Computed values

DD-PBE0 + transition-state theory with r²SCAN prefactors gives H_i in low-density a-InGaZnO4 (ρ = 4.75 g/cm³) (average of all samples) (remark: a learned potential made the glass; the activation energy is too high, to judge by measurements) a log₁₀ D_eff (cm² s⁻¹) at 100 °C, accounting for trapping in charge state -1, with the Fermi level at the conduction-band minimum of -31.1, a log₁₀ D_eff (cm² s⁻¹) at 200 °C, accounting for trapping in charge state -1, with the Fermi level at the conduction-band minimum of -24.7, a log₁₀ D_eff (cm² s⁻¹) at 300 °C, accounting for trapping in charge state -1, with the Fermi level at the conduction-band minimum of -20.6 and a log₁₀ D_eff (cm² s⁻¹) at 400 °C, accounting for trapping in charge state -1, with the Fermi level at the conduction-band minimum of -17.7.

r²SCAN-D4//PBE0-D3(BJ) predicts that the gas-phase reaction Rh(EtCp)(chd) → Rh(chd) + EtCp (chd: 1,3-cyclohexadiene) (remark: not checked against measurements; a structure keeps a stray imaginary mode) has a ΔH_diss(298 K) of the bond of 438.0 kJ/mol.

DD-RSH-CAM gives a Ti interstitial defect (Ti_i) in α-alumina (space group #167) (remark: a lower state may be missing; the guest may have taken a host atom's site; this method missed its lab check on levels) a ZPL energy for electron capture by the +4 charge state of 6.30 eV, a Franck–Condon shift for electron capture at charge +4 of 1.48 eV, a ⟨ħω⟩ (e⁻ capture, initial q = +4) of 95 meV, a lower limit on the Huang–Rhys factor for electron capture by a center of charge +4 of 15.6, a classical barrier for nonradiative electron capture in the +4 charge state of 3.92 eV and a luminescence band maximum for radiative capture of an electron by the defect with charge +4 of 4.82 eV.

optB88-vdW//r²SCAN+rVV10 gives the reaction O-H* + AlHMe2 → O-AlMe2* + H2 (AlHMe2 = hydridodimethylaluminium) on methylated amorphous SiO2 (a model of SiOCH), with 2.8 Si-CH3 and 1.4 OH per nm² (1.45 nm² cell) (remark: r2SCAN+rVV10 missed its lab check on barriers; one patch of a glass that a learned potential made; the slab may have a lower form) an activation barrier from the adsorbed state of 0.37 eV and an apparent activation energy relative to the separated reactants of -0.78 eV.

BEEF-vdW on rev-vdW-DF2 geometries gives an ordered monolayer of the phosphonic acid C2H7O3P (R-PO(OH)2 → RPO3H* + H*, R = ethyl, H* on a surface anion) on clean anatase TiO2(101) surface (remark: not checked against measurements; a small difference, which magnifies errors; at one density or more, protons moved, so the layer isn't quite the equation's product) a reaction energy per additional molecule as coverage goes from 3.45 to 5.17 nm⁻² (negative if favourable) of -0.4 eV.

scalar-relativistic PBE0 gives a pair of neutral Rb and Tl atoms in vacuum (pair energy minus the sum of the isolated-atom energies, lowest state found) (remark: not checked against measurements; lacks spin-orbit coupling, which matters here) an interaction energy at a separation of 3 Å of -0.150 eV.

PBE0-D3(BJ)//ωB97X-D3(BJ) gives the reaction of BBr3 with HI to form BBr2I and HBr in the gas phase a H(products) − H(reactants) at 298 K of 14.1 kJ/mol.

PBE0-D3(BJ)//ωB97X-D3(BJ) predicts that the gas-phase DEA reaction GaH3(PH3) + e⁻ → GaH2(PH3) + H⁻ (remark: not checked against measurements) has a minimum energy thermochemically required for the reaction at 0 K of 2.69 eV.

r²SCAN-D4//ωB97X-D3(BJ) gives gaseous LiH (name: lithium hydride) (remark: not checked against measurements; more diffuse functions might bind the anion more) an anion VDE of 0.39 eV.

LDA gives anatase-type TiO2 containing 1 interstitial Li and 1 Ti-site In for every 8 formula units (most stable arrangement identified, cell fully relaxed at 0 GPa) (remark: the same calculation in r2SCAN+rVV10 missed its lab check; these methods wrongly put other TiO2 phases below rutile) a ΔE vs. rutile of -15.7 meV per formula unit.

r²SCAN ΔSCF predicts that a Zn atom (neighbours O at 2.07, 2.10, 2.13 and 2.27 Å; H at 1.67 Å; nearest metal In at 2.80 Å; 1.67 Å from the defect) at an O vacancy holding one H (charge -1; as H on metal; the missing O was bonded to 1 In and 3 Zn; nearest metals Ga at 1.5 Å, In at 1.8 Å, Zn at 2.5 Å, Zn at 2.6 Å and Zn at 3.3 Å) in In-Ga-Zn oxide (amorphous, 1:1:4 metal atomic ratio) (remark: not checked against measurements; a learned potential made the glass; metals trap two of the electrons, and in HSE06 such forms are almost never as stable as charge +1; without the cell's charged background, about 0.2 eV higher per unit of positive charge) has a Zn 2p core-level shift (CLS) from the mean Zn binding energy in the pristine film of 0.35 eV.

rev-vdW-DF2 gives the H adatom on the mixed Al/Ir-terminated IrAl(110) surface (9.8 H/nm² adlayer (5 per cell), weakest-bound atom in its most stable position, in the presence of the other adatoms) a h_H above the clean-surface top atomic plane of 1.16 Å, a H–Ir NN distance of 1.64 Å, a distance of the hydrogen atom from the nearest neighboring hydrogen atom of 2.01 Å, a distance from H to its nearest H neighbor in the adlayer of 2.01 Å and a partial charge on H from Bader analysis of -0.19 e.

ωB97M-V//ωB97X-D3(BJ) predicts that gaseous AlH2(iBu) (name: dihydrido(isobutyl)aluminium) has an energy change of the cation on relaxation from the neutral geometry of -0.99 eV.

r²SCAN ΔSCF on r²SCAN+rVV10 geometries gives a C atom (bonded to 2 H, and to N of the surface) of intact adsorbed CH2 on β-Si3N4(0001) with 6.0 NH2 and 6.0 NH per nm² (coverage 0.67 per nm²) (remark: not checked against measurements; at best metastable, as a reacted form is lower) a XPS chemical shift of C 1s vs. C bonded to 4 H in CH4(g) of -3.79 eV, an initial-state part of BE(C 1s) − BE(1s of C bonded to 4 H in CH4 gas) of -1.47 eV and a final-state term of ΔBE(C 1s) vs. gas-phase CH4 (reference C bonded to 4 H) of -2.32 eV.

HSE06 (relaxed in HSE06) gives N occupying the oxygen site in amorphous 5:1:6 In-Ga-Zn oxide (where the removed O had bonds to Zn (1.99 and 2.12 Å) and In (2.05 and 2.31 Å)) (remark: a learned potential made the glass; not checked against measurements, and a related check on crystals missed; the RPA puts such levels lower in energy; one site in one model) a (+/-) charge transition level below the CBM of 0.62 eV.

r²SCAN + Boltzmann transport with a constant mean free path predicts that cubic LaPt4In (space group #216) (relaxed using the r2SCAN functional) (remark: not checked against measurements) has a Δρ⊥/ρ0 (orbital, averaged over three axes, Bλ = 100 T·nm) of 1.0 %, a Δρ⊥/ρ0 (orbital, averaged over three axes, Bλ = 1000 T·nm) of 46 %, a three-axis-averaged longitudinal orbital magnetoresistance at Bλ = 100 T·nm of 0.68 % and a three-axis-averaged longitudinal orbital magnetoresistance at Bλ = 1000 T·nm of 32 %.

PBEsol + a Boltzmann size-effect model gives alpha-titanium silicon carbide (grain-boundary-free, perfectly rough surfaces (p = 0), orientationally averaged) (remark: not checked against measurements; its bulk resistivity comes from a calculation that missed its lab check) a resistivity of a 5 nm wide square wire at 295 K of 47.3 μΩ-cm, a resistivity of a 10 nm wide square wire at 295 K of 31.3 μΩ-cm, a resistivity of a 20 nm wide square wire at 295 K of 23.2 μΩ-cm and a resistivity of a 50 nm wide square wire at 295 K of 18.5 μΩ-cm.

transition-state theory with Eckart tunneling on PBE0-D3(BJ)//ωB97X-D3(BJ) gives the reaction of SiCl4 with HI to form SiCl3I and HCl in the gas phase (remark: the same calculation in ωB97M-V missed its lab check on rates) a decadic logarithm of the reaction rate constant in cm³ per molecule per second at 100 °C in the high-pressure limit of -35.3, a decadic logarithm of the reaction rate constant in cm³ per molecule per second at 200 °C in the high-pressure limit of -30.5, a decadic logarithm of the reaction rate constant in cm³ per molecule per second at 300 °C in the high-pressure limit of -27.4 and a decadic logarithm of the reaction rate constant in cm³ per molecule per second at 400 °C in the high-pressure limit of -25.2.

ωB97M-V//r²SCAN+rVV10 predicts that the etch step (*Si)2(*SiCl)SiCl + Cl2(g) → (*Si)2SiCl2 + *SiCl2 (Cl2 breaking the Si-Si dimer bond) on silicon (100)-(2×1) with a single chlorine on each dimer atom (in-plane supercell area: 1.18 nm2) (remark: not checked against measurements) has an initial-state adsorption energy E_ads (negative values indicate binding) of -0.17 eV and a reaction energy relative to the separated reactants of -1.82 eV.

HSE06-D3(BJ)//r²SCAN+rVV10 predicts that MoOF4 adsorbed on OH-covered wurtzite CoO(0001) (5.7 bridging OH/nm²) as a model for the native oxide on Co (1.40 nm² periodic slab model) (remark: not checked against measurements; includes a rearrangement of the surface) has a ΔE_ads for the molecularly adsorbed state (negative = stable) of -2.83 eV.

r²SCAN+rVV10//rev-vdW-DF2 gives CCHCHC(C)O(ads) on Rh(211) (remark: the same calculation in rev-vdW-DF2 missed its lab check; the slab's lower magnetic state isn't used) a formation energy taking CH4(g), H2O(g) and H2(g) as reference states of 5.37 eV.

LDA predicts that scandium-doped Hf0.5Zr0.5O2 in the polar Pca2_1 phase, Sc on 6.25% of cation sites with compensating V_O on 1.56% of O sites (epitaxially strained to the (001) plane of the polar phase at -2% biaxial strain, in its own lowest-energy orientation, single Hf15Zr15Sc2O63 SQS) (remark: not checked against measurements) has an energy relative to the polar o-phase (Pca2_1) film of -25.9 meV per formula unit.

PBEsol gives the tetragonal P42/nmc phase of ZrO2 in which lanthanum replaces 12.5% of the cations, filling consecutive cation planes normal to the polar phase's b axis one at a time, and 3.12% of the oxygen atoms are removed for charge balance (Zr28La4O62 supercell, zero stress) (remark: not checked against measurements; the tetragonal cell is distorted, and is tetragonal only on average) a direction-averaged optical permittivity of 5.44.

LAK on r²SCAN geometries gives a Ga atom (neighbours O at 1.89, 1.91, 2.05 and 2.13 Å; nearest metal Ga at 3.10 Å; 1.77 Å from the defect) with the most spin in its sphere at an O vacancy (charge +1; the missing O was bonded to 3 Ga; nearest metals Ga at 1.8 Å, Ga at 1.9 Å, Ga at 2.6 Å, Ga at 3.1 Å and Ga at 3.5 Å) in Ga2O3 in the amorphous state (remark: not checked against measurements; a learned potential made the glass; the isotropic part lacks core polarization; this form is never the stable one in HSE06) an A_iso(⁶⁹Ga) of 2650 MHz, a ⁶⁹Ga hyperfine tensor eigenvalue closest to zero of 2588 MHz, a principal ⁶⁹Ga HFCC (middle in magnitude) of 2593 MHz and a ⁶⁹Ga hyperfine tensor eigenvalue of greatest magnitude of 2770 MHz.